At the DFT (PBEsol) level, Au2CuPt6La3 in C2/m shows a mean bond length at the Au site for 12-fold coordination of 2.981 Å and a mean bond length at the Cu site for 12-fold coordination of 2.952 Å.